{"formula": "CH3CHCH2* → CH3CHCH* + H* on Ru(10-15)", "xc": "harmonic transition-state theory on RPBE//rev-vdW-DF2", "log10 of the forward rate constant in s⁻¹ (200 °C)": 8.9, "log10 of the forward rate constant in s⁻¹ (300 °C)": 9.6, "log10 of the forward rate constant in s⁻¹ (400 °C)": 10.2, "log10 of the backward rate constant in s⁻¹ (300 °C, per site at unit coverages)": 11.3, "log10 of the reaction probability per collision from the gas (300 °C)": -0.1}
{"formula": "dissociation of adsorbed CH3CCHC into adsorbed CH2CCHC and H on Ni/Si-terminated NiSi(010) (b < a < c setting)", "xc": "harmonic transition-state theory on RPBE//rev-vdW-DF2", "log10 of the forward rate constant in s⁻¹ (200 °C)": 1.7, "log10 of the forward rate constant in s⁻¹ (300 °C)": 3.6, "log10 of the forward rate constant in s⁻¹ (400 °C)": 4.9, "log10 of the backward rate constant in s⁻¹ (300 °C, per site at unit coverages)": 6.4}
{"formula": "the reaction RuH(PF3)4* → RuH(PF3)3* + PF3* on Ru/Si-terminated CsCl-type RuSi(110)", "xc": "harmonic transition-state theory on r2SCAN+rVV10//rev-vdW-DF2", "remark": "the same calculation in rev-vdW-DF2 missed its lab check on barriers; no saddle was found on the path", "log10 of the forward rate constant in s⁻¹ (200 °C)": 10.9, "log10 of the forward rate constant in s⁻¹ (300 °C)": 11.4, "log10 of the forward rate constant in s⁻¹ (400 °C)": 11.8, "log10 of the backward rate constant in s⁻¹ (300 °C, per site at unit coverages)": -10.8}
{"formula": "Ti(NH2)Cl2(a) → TiCl2(a) + NH2(a), TiN(100), N/Ti termination", "xc": "harmonic transition-state theory on optB88-vdW//rev-vdW-DF2", "remark": "the same calculation in rev-vdW-DF2 missed its lab check on barriers", "log10 of the forward rate constant in s⁻¹ (200 °C)": -1.3, "log10 of the forward rate constant in s⁻¹ (300 °C)": 1.2, "log10 of the forward rate constant in s⁻¹ (400 °C)": 2.9, "log10 of the backward rate constant in s⁻¹ (300 °C, per site at unit coverages)": 10.0}
{"formula": "the reaction Al(EtCp)Cl* → Al(EtCp)* + Cl* on Al/Co-terminated CoAl(110)", "xc": "harmonic transition-state theory on optB88-vdW//rev-vdW-DF2", "remark": "the same calculation in rev-vdW-DF2 missed its lab check on barriers; the barrier may be too low, as DFT didn't follow the whole path", "log10 of the forward rate constant in s⁻¹ (200 °C)": 2.6, "log10 of the forward rate constant in s⁻¹ (300 °C)": 4.3, "log10 of the forward rate constant in s⁻¹ (400 °C)": 5.5, "log10 of the backward rate constant in s⁻¹ (300 °C, per site at unit coverages)": 4.9}
{"formula": "CCOH* → CCO* + H* on Rh(211)", "xc": "harmonic transition-state theory on RPBE//rev-vdW-DF2", "log10 of the forward rate constant in s⁻¹ (200 °C)": 2.1, "log10 of the forward rate constant in s⁻¹ (300 °C)": 4.1, "log10 of the forward rate constant in s⁻¹ (400 °C)": 5.5, "log10 of the backward rate constant in s⁻¹ (300 °C, per site at unit coverages)": 0.8}
{"formula": "SiHF3* → SiF3* + H* on Mo(110)", "xc": "harmonic transition-state theory on rev-vdW-DF2", "remark": "this method missed its lab check on barriers; it probably has a faster way to split; no saddle, as the path falls straight to the products", "log10 of the forward rate constant in s⁻¹ (200 °C)": 12.2, "log10 of the forward rate constant in s⁻¹ (300 °C)": 12.2, "log10 of the forward rate constant in s⁻¹ (400 °C)": 12.2, "log10 of the backward rate constant in s⁻¹ (300 °C, per site at unit coverages)": -1.0, "log10 of the reaction probability per collision from the gas (300 °C)": -1.3}
{"formula": "the reaction AlH(CH3)2* → Al(CH3)2* + H* on Al-terminated θ-CuAl2(001) precovered with 21.9 Cu per nm²", "case": "1.46 nm² cell", "xc": "harmonic transition-state theory on optB88-vdW//rev-vdW-DF2", "remark": "the same calculation in rev-vdW-DF2 missed its lab check on clean surfaces' barriers; the surface itself rearranges; the layer rearranges into a lower form than its reference; it may split as it lands; the layer has a lower arrangement that the search missed; the barrier may be too high, as the path starts above the reactants' lowest state; counts from the reactant's rearranged layer; the layer is metastable", "log10 of the forward rate constant in s⁻¹ (200 °C)": 1.1, "log10 of the forward rate constant in s⁻¹ (300 °C)": 3.3, "log10 of the forward rate constant in s⁻¹ (400 °C)": 5.0}
{"formula": "NHNH(a) → 2 NH(a) over Ir(211)", "xc": "harmonic transition-state theory on rev-vdW-DF2", "remark": "this method missed its lab check on barriers", "log10 of the forward rate constant in s⁻¹ (200 °C)": 2.4, "log10 of the forward rate constant in s⁻¹ (300 °C)": 4.2, "log10 of the forward rate constant in s⁻¹ (400 °C)": 5.4, "log10 of the backward rate constant in s⁻¹ (300 °C, per site at unit coverages)": -6.5, "log10 of the reaction probability per collision from the gas (300 °C)": 0.0}
{"formula": "the reaction HCN* → CH* + N* on Si-terminated C54-TiSi2(111)", "xc": "harmonic transition-state theory on r2SCAN+rVV10//rev-vdW-DF2", "remark": "the same calculation in rev-vdW-DF2 missed its lab check on barriers", "log10 of the forward rate constant in s⁻¹ (200 °C)": 1.9, "log10 of the forward rate constant in s⁻¹ (300 °C)": 3.9, "log10 of the forward rate constant in s⁻¹ (400 °C)": 5.3, "log10 of the backward rate constant in s⁻¹ (300 °C, per site at unit coverages)": -5.0, "log10 of the reaction probability per collision from the gas (300 °C)": -0.1}
{"formula": "reaction AlH2(acac)* → AlH2* + acac* on Al-terminated RuAl(100)", "case": "acac: acetylacetonate", "xc": "harmonic transition-state theory on r2SCAN+rVV10//rev-vdW-DF2", "remark": "the same calculation in rev-vdW-DF2 missed its lab check on barriers; an earlier saddle may be higher", "log10 of the forward rate constant in s⁻¹ (200 °C)": -3.6, "log10 of the forward rate constant in s⁻¹ (300 °C)": -0.2, "log10 of the forward rate constant in s⁻¹ (400 °C)": 2.1, "log10 of the backward rate constant in s⁻¹ (300 °C, per site at unit coverages)": 11.2, "log10 of the reaction probability per collision from the gas (300 °C)": 0.0}
{"formula": "the reaction CH3CH2CH3* → CH3CH2CH2* + H* on Co(0001)", "xc": "harmonic transition-state theory on r2SCAN+rVV10//rev-vdW-DF2", "remark": "the same calculation in rev-vdW-DF2 missed its lab check on barriers", "log10 of the forward rate constant in s⁻¹ (200 °C)": 3.4, "log10 of the forward rate constant in s⁻¹ (300 °C)": 4.8, "log10 of the forward rate constant in s⁻¹ (400 °C)": 5.9, "log10 of the backward rate constant in s⁻¹ (300 °C, per site at unit coverages)": 3.8, "log10 of the reaction probability per collision from the gas (300 °C)": -6.7}
{"formula": "the reaction SiHN(CH3)2* → N(CH3)2* + SiH* on Si-terminated NbSi2(10-12)", "xc": "harmonic transition-state theory on rev-vdW-DF2", "remark": "this method missed its lab check on barriers; the barrier may be too low, as DFT didn't follow the whole path", "log10 of the forward rate constant in s⁻¹ (200 °C)": 10.0, "log10 of the forward rate constant in s⁻¹ (300 °C)": 10.6, "log10 of the forward rate constant in s⁻¹ (400 °C)": 10.9, "log10 of the backward rate constant in s⁻¹ (300 °C, per site at unit coverages)": 6.9}
{"formula": "decomposition of chemisorbed or physisorbed CHOH to surface-bound HCO and H on Al/Rh-terminated RhAl(110)", "xc": "harmonic transition-state theory on optB88-vdW//rev-vdW-DF2", "remark": "the same calculation in rev-vdW-DF2 missed its lab check on barriers", "log10 of the forward rate constant in s⁻¹ (200 °C)": 10.5, "log10 of the forward rate constant in s⁻¹ (300 °C)": 10.9, "log10 of the forward rate constant in s⁻¹ (400 °C)": 11.2, "log10 of the backward rate constant in s⁻¹ (300 °C, per site at unit coverages)": 3.3}
{"formula": "the reaction Si3H8* + F* → SiH3SiH2SiH2* + HF* on Si-terminated tetragonal MoSi2(112)", "xc": "harmonic transition-state theory on RPBE//rev-vdW-DF2", "log10 of the forward rate constant in s⁻¹ (200 °C, per site at unit coverages)": -10.0, "log10 of the forward rate constant in s⁻¹ (300 °C, per site at unit coverages)": -6.2, "log10 of the forward rate constant in s⁻¹ (400 °C, per site at unit coverages)": -3.5, "log10 of the backward rate constant in s⁻¹ (300 °C, per site at unit coverages)": 0.3}
{"formula": "decomposition C2H5* → C2H4* + H* over MnP-structured RhSi (011), Si termination, axes b < a < c", "xc": "harmonic transition-state theory on r2SCAN+rVV10//rev-vdW-DF2", "remark": "the same calculation in rev-vdW-DF2 missed its lab check on barriers", "log10 of the forward rate constant in s⁻¹ (200 °C)": -0.6, "log10 of the forward rate constant in s⁻¹ (300 °C)": 1.7, "log10 of the forward rate constant in s⁻¹ (400 °C)": 3.3, "log10 of the backward rate constant in s⁻¹ (300 °C, per site at unit coverages)": 7.1}
{"formula": "decomposition of chemisorbed or physisorbed AlHCl to surface-bound AlH and Cl on Al/Ni-terminated NiAl(110)", "xc": "harmonic transition-state theory on r2SCAN+rVV10//rev-vdW-DF2", "remark": "the same calculation in rev-vdW-DF2 missed its lab check on barriers; the saddle has no imaginary mode on a rigid slab", "log10 of the forward rate constant in s⁻¹ (200 °C)": 5.0, "log10 of the forward rate constant in s⁻¹ (300 °C)": 6.3, "log10 of the forward rate constant in s⁻¹ (400 °C)": 7.2, "log10 of the backward rate constant in s⁻¹ (300 °C, per site at unit coverages)": 12.0}
{"formula": "WOF4_ads → WOF3_ads + F_ads on silicon-terminated tetragonal WSi2(112)", "xc": "harmonic transition-state theory on optB88-vdW//rev-vdW-DF2", "remark": "the same calculation in rev-vdW-DF2 missed its lab check on barriers; the saddle is mainly another motion than the bond's breaking", "log10 of the forward rate constant in s⁻¹ (200 °C)": 11.6, "log10 of the forward rate constant in s⁻¹ (300 °C)": 11.8, "log10 of the forward rate constant in s⁻¹ (400 °C)": 11.8, "log10 of the backward rate constant in s⁻¹ (300 °C, per site at unit coverages)": -7.6, "log10 of the reaction probability per collision from the gas (300 °C)": 0.0}
{"formula": "decomposition of CHOH* to HCO* and H* on the Sc/Si-terminated (010) surface of ScSi indexed with c < a < b", "xc": "harmonic transition-state theory on r2SCAN+rVV10//rev-vdW-DF2", "remark": "the same calculation in rev-vdW-DF2 missed its lab check on barriers; the program warned about an electronic state", "log10 of the forward rate constant in s⁻¹ (200 °C)": 8.1, "log10 of the forward rate constant in s⁻¹ (300 °C)": 9.0, "log10 of the forward rate constant in s⁻¹ (400 °C)": 9.7, "log10 of the backward rate constant in s⁻¹ (300 °C, per site at unit coverages)": -4.5}
{"formula": "reaction Co(cyclo[CCHCHCHCH])(CO)2* → Co(CO)2* + cyclo[CCHCHCHCH]* on Co/Si-terminated CoSi(100)", "xc": "harmonic transition-state theory on rev-vdW-DF2", "remark": "this method missed its lab check on barriers; the barrier may be far too high, as the path may not begin at the reactant's lowest pose; only an estimate, as no saddle converged", "log10 of the forward rate constant in s⁻¹ (200 °C)": 5.2, "log10 of the forward rate constant in s⁻¹ (300 °C)": 6.8, "log10 of the forward rate constant in s⁻¹ (400 °C)": 7.9, "log10 of the backward rate constant in s⁻¹ (300 °C, per site at unit coverages)": 7.2}
{"formula": "Al(CH3)F2* → Al(CH3)F* + F* on the Al-terminated Al3Ta(110) surface", "xc": "harmonic transition-state theory on RPBE//rev-vdW-DF2", "log10 of the forward rate constant in s⁻¹ (200 °C)": 6.2, "log10 of the forward rate constant in s⁻¹ (300 °C)": 7.4, "log10 of the forward rate constant in s⁻¹ (400 °C)": 8.2, "log10 of the backward rate constant in s⁻¹ (300 °C, per site at unit coverages)": 12.8, "log10 of the reaction probability per collision from the gas (300 °C)": 0.0}
{"formula": "WO2Br2* → WOBr2* + O* on W(110)", "xc": "harmonic transition-state theory on optB88-vdW//rev-vdW-DF2", "remark": "the same calculation in rev-vdW-DF2 missed its lab check on barriers; a bond is so stretched that an adsorbate may be little more than its pieces; the barrier may be far too high, as the path may not begin at the reactant's lowest pose; no saddle, as the path falls straight to the products; further bonds break past the saddle", "log10 of the forward rate constant in s⁻¹ (200 °C)": 7.3, "log10 of the forward rate constant in s⁻¹ (300 °C)": 8.2, "log10 of the forward rate constant in s⁻¹ (400 °C)": 8.8}
{"formula": "the reaction SiClOC(CH3)(CHC(CH3)(O))* → acac* + SiCl* on Si-terminated NiSi2(111)", "case": "acac: acetylacetonate", "xc": "harmonic transition-state theory on RPBE//rev-vdW-DF2", "log10 of the forward rate constant in s⁻¹ (200 °C)": 3.8, "log10 of the forward rate constant in s⁻¹ (300 °C)": 5.6, "log10 of the forward rate constant in s⁻¹ (400 °C)": 6.9, "log10 of the backward rate constant in s⁻¹ (300 °C, per site at unit coverages)": 6.4}
{"formula": "the reaction Ta(NH3)F5* → Ta(NH2)F5* + H* on N-terminated ε-TaN(10-11)", "xc": "harmonic transition-state theory on rev-vdW-DF2", "remark": "this method missed its lab check on barriers; the barrier may be far too high, as the path may not begin at the reactant's lowest pose", "log10 of the forward rate constant in s⁻¹ (200 °C)": -2.7, "log10 of the forward rate constant in s⁻¹ (300 °C)": 0.0, "log10 of the forward rate constant in s⁻¹ (400 °C)": 2.0}